Calculated properties

formula & space group & system & theory & remark & result \\
\hline
MgSiN₂ & Pna2₁ & temperature: 300 & Boltzmann equation in PET-MAD, on a structure that the potential relaxed and DFT didn't & - & coherence (tunnelling) conductivity normalised to total κ_L at 300 K (BTE, MLIP force constants) 0.69 %; four-phonon scattering rate normalized to the total rate for heat-carrying phonons at 300 K (BTE with MLP force constants) 2.0 %; phonon mean free path at 50% cumulative lattice thermal conductivity at 300 K (BTE, machine-learning potential) 180.7 nm; lattice thermal conductivity κ_a at 300 K (Boltzmann transport, ML potential) 46.32 W m⁻¹ K⁻¹; lattice thermal conductivity κ_b at 300 K from BTE calculations with an ML potential 49.91 W m⁻¹ K⁻¹; MLIP-based BTE lattice thermal conductivity along c at 300 K 49.47 W m⁻¹ K⁻¹ \\
Na2In2GeS6 & Cc & (110) surface & r2SCAN+rVV10 & perhaps lowered by a distortion & surface energy γ 0.51 J/m2 \\